Computed values

Task: estimate the MACE-MPA-0 (machine-learned potential) result for TaFe4Cd (F-43m, No. 216).
Answer: polycrystalline shear modulus in the Voigt-Reuss-Hill approximation 81.92 GPa, isotropic Young's modulus in the Voigt–Reuss–Hill (VRH) scheme 214.5 GPa, elastic constant C11 283.5 GPa, elastic constant C12 139.2 GPa, elastic constant C44 89.16 GPa and Voigt-Reuss-Hill Poisson ratio ν_VRH 0.309

Q: What does GGA-PBEsol give for Hf11Ru (Immm, No. 71) (-3.6% biaxial strain in the (010) plane)?
A: The calculated bandgap energy is 0.00 eV.

Task: estimate the r²SCAN result for Mn3AsCl2Br (Pm).
Answer: total magnetic moment per atom 2.11 μB per atom

Q: What does HSE06+D3(BJ) give for TaSe2 (Fmm2) (+2% biaxial strain in the (010) plane)?
A: The density of states within about 0.2 eV of the Fermi energy is 0.640 states/eV per atom, the mean magnitude of the group velocity on the Fermi surface is 3.403 10⁵ m/s, the elastic strain energy is 11.88 meV atom⁻¹ and the mean in-plane normal stress in the tension-positive convention is 4.505 GPa.

Task: estimate the r²SCAN result for TaIr2Co (Amm2, No. 38) (on the lattice of MoIr2Co).
Answer: density of states within about 0.2 eV of the Fermi energy 0.512 states/eV per atom, polycrystalline shear modulus in the Voigt-Reuss-Hill approximation 183.9 GPa, isotropic Young's modulus in the Voigt–Reuss–Hill (VRH) scheme 469.9 GPa, Voigt-Reuss-Hill Poisson ratio ν_VRH 0.277, polycrystalline P-wave velocity 5.611 km/s and speed of sound (shear waves, polycrystal) 3.114 km/s

Q: What does OFR2 give for NbPd2CoSi4 (Pm) (remark: doubtful: it includes the strain energy of another functional's geometry)?
A: The formation energy per atom is -0.41 eV/atom.

Q: What does GAM give for NaTl2TaSe4 (I-42m, No. 121)?
A: The formation energy per atom is -0.58 eV/atom.

Q: What does HSE give for CaPb2S3 (I4/mmm, No. 139)?
A: The calculated bandgap energy is 1.54 eV.

Task: estimate the HSE result for zirconium(IV) molybdate (ZrMo2O8) (P-3m1, No. 164) (-1% uniaxial strain along [11-20]).
Answer: calculated bandgap energy 4.52 eV

Q: What does MACE-MPA-0 (machine-learned potential) give for CoFe6 (R-3m, No. 166)?
A: The frequency of the lowest Γ-point optical mode (negative values denote imaginary frequencies) is 38.56 cm-1.

Task: estimate the HSE result for CuZn5O6 (P3m1).
Answer: total magnetic moment per atom 0.08 μB per atom

Q: What does r²SCAN give for NbW2Pt2Al4 (C222) (at 2 GPa)?
A: The a-axis length is 4.749 angstrom, the length of lattice vector b is 8.461 angstrom, the cell length c is 6.887 angstrom, the ρ is 11.51 g/cm3, the mean nearest-neighbour (NN) spacing is 2.630 angstrom and the shortest Al–X distance (X in the first shell) is 2.591 angstrom.